| formula | method | remark | reaction energy with each species adsorbed separately [eV] |
|---|---|---|---|
| Mo(CH2CHCHCH2)3(a) → Mo(CH2CHCHCH2)2(a) + CH2CHCHCH2(a) on the molybdenum (110) surface | r2SCAN+rVV10//rev-vdW-DF2 | this method puts whole depositions too far uphill | -0.99 |
| the reaction AlH3Cl* → AlH2Cl* + H* on Ru(0001) | RPBE//rev-vdW-DF2 | this method puts whole depositions too far uphill | 0.01 |